With r2SCAN+rVV10, we obtain for rhombohedral silver iodide AgI3 (R-3m, #166) a volumetric mass density of 5.31 g/cc and a cohesive energy per atom of 1.98 eV atom⁻¹.

Calculations on monoclinic calcium platinum silicide CaPt3Si2 (C2/m, #12) with r²SCAN yield a volumetric mass density of 10.85 g/cc, an energy relative to the most stable decomposition products of 35 meV per atom, a cohesive energy per atom of 5.69 eV atom⁻¹ and an electronic density of states at the Fermi level N(E_F) of 0.286 per eV per atom.